{"formula": "trigonal Al5InP6", "sg": "P3m1", "xc": "DFT (PBE)", "energy of formation [eV per atom]": -0.6}
{"formula": "alpha-lithium gallate", "sg": "R-3m", "xc": "DFT (PBEsol)", "energy of formation [eV per atom]": -2.1}
{"formula": "orthorhombic TiZr2Pb3O9", "sg": "Amm2", "xc": "DFT-LDA", "remark": "doubtful: it includes the strain energy of another functional's geometry", "energy of formation [eV per atom]": -2.7}
{"formula": "Sc2Ge2Se5", "sg": "P-3m1", "xc": "revTPSS", "remark": "doubtful: it includes the strain energy of another functional's geometry", "energy of formation [eV per atom]": -1.0}
{"formula": "tetragonal SnHf3O8", "sg": "P-4m2", "xc": "DFT (PBE)", "remark": "doubtful: it includes the strain energy of another functional's geometry", "energy of formation [eV per atom]": -2.9}
{"formula": "orthorhombic CdSbSnI", "sg": "Pmmn", "xc": "PET-OMAD-S (machine-learned potential)", "energy of formation [eV per atom]": -0.2}
{"formula": "rhombohedral ordered Cd3P0.5As1.5", "sg": "R-3m", "xc": "DFT (PBE)", "energy of formation [eV per atom]": 0.1}
{"formula": "Sn5Ge3", "sg": "P-43m", "xc": "r2SCAN meta-GGA", "energy of formation [eV per atom]": 0.0}
{"formula": "LiKBr2", "sg": "P4/mmm", "xc": "AM05", "remark": "doubtful: it includes the strain energy of another functional's geometry", "energy of formation [eV per atom]": -1.6}
{"formula": "monoclinic ordered MoSe0.25Te1.75", "sg": "Pm", "xc": "r2SCAN meta-GGA", "remark": "doubtful: it includes the strain energy of another functional's geometry", "energy of formation [eV per atom]": -0.4}
{"formula": "orthorhombic B3PAsSb", "sg": "Imm2", "xc": "r2SCAN+rVV10", "remark": "doubtful: it includes the strain energy of another functional's geometry", "energy of formation [eV per atom]": 0.0}
{"formula": "monoclinic Ni2Pd2GeSi3", "sg": "Pm", "xc": "TPSS", "remark": "doubtful: it includes the strain energy of another functional's geometry", "energy of formation [eV per atom]": -0.4}
{"formula": "rhombohedral ordered In0.5Ga0.5Se", "sg": "R3m", "xc": "PBE+D3(BJ)", "energy of formation [eV per atom]": -0.5}
{"formula": "monoclinic ordered Hf0.5Zr0.5S2", "sg": "P21/c", "xc": "r2SCAN meta-GGA", "remark": "doubtful: it includes the strain energy of another functional's geometry", "energy of formation [eV per atom]": -1.7}
{"formula": "tetragonal NbHf3O8", "sg": "P-4m2", "xc": "DFT (PBE)", "remark": "doubtful: it includes the strain energy of another functional's geometry", "energy of formation [eV per atom]": -3.1}
{"formula": "rhombohedral Al2ScLaO6", "sg": "R32", "xc": "SevenNet-0 (machine-learned potential)", "energy of formation [eV per atom]": -3.2}